First-principles data

At the r²SCAN level, YRh2B6 (space group #71) shows a net magnetization of 0.00 μ_B/atom.